Simulation summary

| Formula | Symmetry | System | Method | Result |
|---|---|---|---|---|
| α-iron | - | +1% biaxial strain in the (110) plane | DFT (LDA) | orbital moment of the most magnetic element 0.056 μB; total energy per atom referenced to zero strain 2.945 meV atom⁻¹; direction-averaged in-plane stress σ_ip (positive for tension) 4.510 GPa |
| Fe6CN2 | P-31m | - | DFT-PBEsol | orbital moment of the most magnetic element 0.016 μB; VRH Poisson's ratio 0.345; polycrystalline longitudinal sound velocity 7.122 km s⁻¹; transverse wave speed c_T in a polycrystalline solid 3.460 km s⁻¹; elastic Debye temperature θ_D 555.3 K |